DFT results

Crystal, Symmetry, System, Method, Remark, Result
orthorhombic AgInCuSn intermetallic, "Pmn21, No. 31", strained +1.2% in shear between [100] and [010], CHGNet 0.3.0 (machine-learned potential), doubtful: it relaxed to a cell whose proportions differ from the given one's by over 8%, energy relative to the unstrained structure 0.030 meV/atom; τ 0.054 GPa
trigonal yttrium gallium nitride (YGaN2), "P3m1, No. 156", under biaxial strain of -1.2% in the (0001) plane, PET-OMat-S (machine-learned potential), -, energy relative to the unstrained structure 2.264 meV/atom; mean biaxial stress (tension positive) -2.051 GPa
TaIrCo2, P4/mmm, +1.12% shear strain between [110] and [001], PET-OMat-S (machine-learned potential), -, energy relative to the unstrained structure 0.983 meV/atom; τ 2.123 GPa
galena (lead monosulfide), "Fm-3m, No. 225", strained +1.2% in shear between [001] and [110], optB86b-vdW, -, energy relative to the unstrained structure 0.227 meV/atom; τ 0.231 GPa